Computed values

DFT-PBEsol predicts that a neutral Cl interstitial in Y2PCl3 (space group P4/mmm) (24-atom cell, from the pure elements) has a defect formation enthalpy ΔHf of -0.39 eV.